First-principles data

r2SCAN gives GaZn3Y2 [Pmm2] a Re(ε) at 633 nm of -5.8 and an imaginary part of the dielectric function at 633 nm of 10. r2SCAN gives GaPt9Y3B2 [P-3m1] an unscreened Drude plasma frequency ħω_p of 2.13 eV, a minimum unscreened plasma energy over polarizations of 1.99 eV, an absorptance averaged over the solar spectrum in the opaque limit of 43 %, a daylight transmittance of a 10 nm film of 20 %, a bandwidth of hyperbolic dispersion of 0.00 eV and an average interband ε₂ between 800 and 2500 nm of 36. r²SCAN+U gives UCs2I4Br2 [P-1] a Br quadrupolar coupling constant C_Q (absolute value) of 67.7 MHz and a highest-frequency Br NQR line of 35.2 MHz. r2SCAN gives MgLaGe [P4/nmm] a total magnetic moment per atom of 0.28 μ_B/atom. r2SCAN gives GaIrMnV [I-4m2] a number of 4s electrons per gallium atom in filled states of 1.2, a Ga 4s-band center vs. E_F (occupied states) of -7.78 eV, a number of 4p electrons per gallium atom in filled states of 2.7 and a Ga 4p-band center vs. E_F (occupied states) of -3.90 eV. r2SCAN gives Au4Mg2Ba3 [C2/m] a bulk modulus B of 36 GPa. HSE06 gives C6H10S [C2/c] a computed bandgap of 4.72 eV. r2SCAN predicts that Au5Mg2Ge [Cmmm] has a N(E_F) including spin-orbit coupling of 0.27 per eV per atom. HSE06 gives Bi2SrLi2Na2 [R-3m] a computed lowest direct bandgap of 0.87 eV, a computed E_g (with SOC) of 0.27 eV and a computed lowest direct energy gap with spin–orbit effects of 0.27 eV. r2SCAN gives Co7V [P-6m2] a V/N of 10.8 A^3/atom. r2SCAN predicts that La2ScInO [P4/mmm] has an unscreened Drude plasma frequency ħω_p of 2.69 eV, a lowest plasmon energy of 12.30 eV, a LSPR quality factor −ε′/ε″ (λ = 633 nm) of 0.05, an absorptance averaged over the solar spectrum in the opaque limit of 44 %, a daylight transmittance of a 10 nm film of 28 % and a bandwidth of hyperbolic dispersion of 0.00 eV. r2SCAN gives Sr2Ca4As3F2 [I4/mmm] a DOS at E_F of 0.30 per eV per atom. r2SCAN gives Rh2Ca [Fd-3m] a principal component of the electric field gradient at the calcium site of 0.00 ×10²¹ V/m² and a principal component of the electric field gradient at the rhodium site of -0.04 ×10²¹ V/m². r²SCAN+U gives CuBaAs2O7 [P21/c] a Cu quadrupolar coupling constant C_Q (absolute value) of 82.3 MHz and a highest-frequency Cu NQR line of 41.2 MHz. r2SCAN predicts that Am4FeOS6 [P63mc] has a number of 3d electrons per iron atom in filled states of 6.2, a Fe 3d-band center vs. E_F (occupied states) of -4.25 eV, a number of 6d electrons per americium atom in filled states of 1.4, an Am 6d-band center vs. E_F (occupied states) of -3.43 eV, a number of 5f electrons per americium atom in filled states of 6.4 and an Am 5f-band center vs. E_F (occupied states) of -0.72 eV. r²SCAN + spin-orbit coupling gives C12H8Br2S [Pc] a spin splitting ΔE_VB of 0.00 meV and a conduction-band spin splitting Δ_c of 2 meV. r2SCAN predicts that AlMgLiF6 [P321] has a number of 3p electrons per aluminum atom in filled states of 0.5, an occupied Al 3p band center relative to the valence band maximum of -2.93 eV, a number of 2p electrons per fluorine atom in filled states of 5.8 and an occupied F 2p band center relative to the valence band maximum of -1.58 eV. r²SCAN+rVV10 predicts that Bi5Au3Sb [P31m] has a number of 5d electrons per gold atom in filled states of 9.6, an Au 5d-band center vs. E_F (occupied states) of -5.10 eV, a number of 6s electrons per bismuth atom in filled states of 1.9, a Bi 6s-band center vs. E_F (occupied states) of -10.94 eV, a number of 6p electrons per bismuth atom in filled states of 3.2 and a Bi 6p-band center vs. E_F (occupied states) of -2.92 eV. r2SCAN gives PdMgBa [Pnma] an Im ε_inter at ħω = 0.5 eV of 57, an Im ε_inter at ħω = 0.75 eV of 47, an Im ε_inter at ħω = 1 eV of 36, an Im ε_inter at ħω = 1.25 eV of 24, an Im ε_inter at ħω = 1.5 eV of 17 and an Im ε_inter at ħω = 2 eV of 9.5. r2SCAN predicts that NpCe3Ca4N8 [R-3m] has a first-neighbor distance r(Np–N) of 2.39 Å, a first-neighbor distance r(Ce–N) of 2.41 Å and a first-neighbor distance r(Ca–N) of 2.59 Å. r2SCAN predicts that RbB3N2H12 [P21/c] has a bulk modulus divided by modulus of rigidity of 2.09, a longitudinal wave velocity of 3.74 km s⁻¹, a S-wave velocity V_S of 2.02 km s⁻¹, a mean sound velocity v_m of 2.26 km s⁻¹, a Debye temperature of 318 K and a κ_L,min of 0.97 W/mK. r2SCAN gives Mn5Rh6Si [Immm] a formation energy per atom of -0.57 eV atom⁻¹. r2SCAN predicts that ZnAgLaSr [P4mm] has a ρ × λ (worst axis) of 61.3 ×10⁻¹⁶ Ω m². HSE06 gives Re2NiRa4O12 [R-3m] a computed bandgap of 3.39 eV.